DFT results

With DFT (LDA), we obtain for BaSrZr₂O₆ [P4/mmm, No. 123] (remark: doubtful: it includes the strain energy of another functional's geometry) a ΔE_f of -3.7 eV per atom.